Calculated properties

Crystal & Symmetry & Theory & Remark & Result \\
\hline
MoRu$_{5}$Ca$_{24}$O$_{36}$ & P$\bar{3}$, #147 & r²SCAN & the magnetic order is undecided & max. atomic moment 1.09 Bohr magnetons; μ_0M_s 0.00 T \\
Mn$_{3}$Cu$_{2}$O$_{8}$ & C2/m, #12 & HSE06 & - & max. atomic moment 2.59 Bohr magnetons; μ_0M_s 0.62 T; FM stabilisation energy against the most favourable competing order -23 meV per magnetic atom \\
La8Cu7VO24 & Pm-3m & r2SCAN+U & - & max. atomic moment 0.78 Bohr magnetons; μ_0M_s 0.01 T; magnitude of the spin polarization at the Fermi level 56 % \\
Ba3VO6 & Cmc21 & r2SCAN+U & the magnetic order is undecided & max. atomic moment 0.51 Bohr magnetons; μ_0M_s 0.06 T \\
ScCaSb & P4/nmm, #129 & r2SCAN+rVV10 & the magnetic order is undecided & max. atomic moment 0.42 Bohr magnetons; μ_0M_s 0.00 T; magnitude of the spin polarization at the Fermi level 0.00 %; FM stabilisation energy against the most favourable competing order -2 meV per magnetic atom \\
GaFe$_{4}$V$_{3}$ & R$\bar{3}$m, #166 & r²SCAN & - & max. atomic moment 2.54 Bohr magnetons; μ_0M_s 0.57 T; magnitude of the spin polarization at the Fermi level 6 % \\
FeSb$_{2}$ & Pnnm, #58 & r2SCAN+rVV10 & - & max. atomic moment 2.01 Bohr magnetons; μ_0M_s 0.00 T; magnitude of the spin polarization at the Fermi level 0.00 %; FM stabilisation energy against the most favourable competing order -13.8 meV per magnetic atom \\
Ir$_{2}$Mn & Cmmm, #65 & r²SCAN & - & max. atomic moment 3.44 Bohr magnetons; μ_0M_s 0.00 T; magnitude of the spin polarization at the Fermi level 0.00 %; FM stabilisation energy against the most favourable competing order -175 meV per magnetic atom \\